Calculations on an isolated system of one neutral lithium atom and one neutral magnesium atom (lowest electronic state found, head-on collision, vs. center-of-mass energy) with scalar-relativistic PBE0 (remark: not checked against measurements) yield a r_min at 1 eV of 2.063 Å, a r_min at 3 eV of 1.654 Å, a r_min at 10 eV of 1.154 Å, a r_min at 30 eV of 0.827 Å, a r_min at 100 eV of 0.569 Å and a r_min at 300 eV of 0.3554 Å.
Calculations on an isolated system of one neutral yttrium atom and one neutral xenon atom (lowest electronic state found, head-on collision, vs. center-of-mass energy) with scalar-relativistic r²SCAN (remark: not checked against measurements) yield a r_min at 1000 eV of 0.707 Å and a r_min at 3000 eV of 0.500 Å.
Calculations on an isolated pair of neutral Cl and Pt atoms (lowest electronic state found, head-on collision, by centre-of-mass energy) with scalar-relativistic PBE0 (remark: not checked against measurements) yield a r_min at 300 eV of 0.836 Å, a r_min at 1000 eV of 0.603 Å and a r_min at 3000 eV of 0.4253 Å.
With scalar-relativistic CCSD(T), we obtain for an isolated system of one neutral helium atom and one neutral sulfur atom (lowest electronic state found, head-on collision, vs. center-of-mass energy) (remark: not checked against measurements) a r_min at 1000 eV of 0.1762 Å and a r_min at 3000 eV of 0.0893 Å.
Calculations on an isolated system of one neutral calcium atom and one neutral tellurium atom (lowest electronic state found, head-on collision, vs. center-of-mass energy) with scalar-relativistic ωB97M-V (remark: not checked against measurements) yield a r_min at 1 eV of 2.077 Å, a r_min at 3 eV of 1.975 Å, a r_min at 10 eV of 1.762 Å, a r_min at 30 eV of 1.478 Å, a r_min at 100 eV of 1.157 Å and a r_min at 300 eV of 0.865 Å.
With scalar-relativistic ωB97M-V, we obtain for an isolated system of one neutral beryllium atom and one neutral calcium atom (lowest electronic state found, head-on collision, vs. center-of-mass energy) (remark: not checked against measurements) a r_min at 1 eV of 2.435 Å, a r_min at 3 eV of 1.908 Å, a r_min at 10 eV of 1.306 Å, a r_min at 30 eV of 0.987 Å, a r_min at 100 eV of 0.704 Å and a r_min at 300 eV of 0.4607 Å.
Calculations on an isolated system of one neutral neon atom and one neutral arsenic atom (lowest electronic state found, head-on collision, vs. center-of-mass energy) with scalar-relativistic CCSD(T) (remark: not checked against measurements) yield a r_min at 1000 eV of 0.4351 Å and a r_min at 3000 eV of 0.2854 Å.
With scalar-relativistic ωB97M-V, we obtain for an isolated pair of neutral Cr and Pb atoms (lowest electronic state found, head-on collision, by centre-of-mass energy) (remark: not checked against measurements) a r_min at 300 eV of 0.895 Å, a r_min at 1000 eV of 0.657 Å and a r_min at 3000 eV of 0.473 Å.
With scalar-relativistic r²SCAN, we obtain for an isolated system of one neutral strontium atom and one neutral lanthanum atom (lowest electronic state found, head-on collision, vs. center-of-mass energy) (remark: not checked against measurements; r2SCAN's free La atom has a configuration that isn't the lowest in CCSD(T)) a r_min at 1 eV of 2.416 Å, a r_min at 3 eV of 2.187 Å, a r_min at 10 eV of 1.893 Å, a r_min at 30 eV of 1.598 Å and a r_min at 100 eV of 1.263 Å.
Calculations on an isolated pair of neutral Cr and Re atoms (lowest electronic state found, head-on collision, by centre-of-mass energy) with scalar-relativistic ωB97M-V (remark: not checked against measurements; lacks spin-orbit coupling, which matters here) yield a r_min at 1 eV of 1.769 Å, a r_min at 3 eV of 1.620 Å, a r_min at 10 eV of 1.436 Å, a r_min at 30 eV of 1.256 Å and a r_min at 100 eV of 1.041 Å.
With scalar-relativistic ωB97M-V, we obtain for an isolated system of one neutral magnesium atom and one neutral xenon atom (lowest electronic state found, head-on collision, vs. center-of-mass energy) (remark: not checked against measurements) a r_min at 1000 eV of 0.539 Å and a r_min at 3000 eV of 0.3606 Å.
Calculations on an isolated system of one neutral yttrium atom and one neutral ruthenium atom (lowest electronic state found, head-on collision, vs. center-of-mass energy) with scalar-relativistic LDA (remark: not checked against measurements) yield a r_min at 1000 eV of 0.664 Å and a r_min at 3000 eV of 0.4718 Å.